Simulation summary

[r2SCAN+U] ZnMn3O7 (R-3), at 600 K: median group velocity of heat-carrying phonons along the direction of highest thermal conductivity = 3.6 km s⁻¹, median relaxation time of heat-carrying phonons along the highest-κ direction = 12 ps
[r²SCAN] Ca₂PtO₄ (Pbam), T = 300 K: median group velocity of heat-carrying phonons along the direction of highest thermal conductivity = 2.9 km s⁻¹, median relaxation time of heat-carrying phonons along the highest-κ direction = 10 ps
[r²SCAN] Gd2S3-type Sc2O3 (Pnma), at 300 K: median group velocity of heat-carrying phonons along the direction of highest thermal conductivity = 3.3 km s⁻¹, median relaxation time of heat-carrying phonons along the highest-κ direction = 0.84 ps
[r2SCAN+U] SrCo₂O₄ (P2₁/m), T = 300 K: median group velocity of heat-carrying phonons along the direction of highest thermal conductivity = 3.2 km s⁻¹, median relaxation time of heat-carrying phonons along the highest-κ direction = 8.9 ps
[r2SCAN+rVV10] ZrSnSe4 (Imm2), at 300 K: median group velocity of heat-carrying phonons along the direction of highest thermal conductivity = 1.9 km s⁻¹, median relaxation time of heat-carrying phonons along the highest-κ direction = 13 ps
[r²SCAN] AgSeO₄ (C2/c), T = 300 K: median heat-carrier speed in the least thermally conductive direction = 0.98 km s⁻¹, median lifetime of phonons carrying heat along the worst-conducting direction = 9.7 ps
[r2SCAN+rVV10] BaAl2Se4 (Cccm), at 600 K: median group velocity of heat-carrying phonons along the direction of highest thermal conductivity = 1.5 km s⁻¹, median relaxation time of heat-carrying phonons along the highest-κ direction = 4.2 ps
[r2SCAN+rVV10] AlSiSe3 (P-31m), at 300 K: median heat-carrier speed in the least thermally conductive direction = 1.9 km s⁻¹, median lifetime of phonons carrying heat along the worst-conducting direction = 52 ps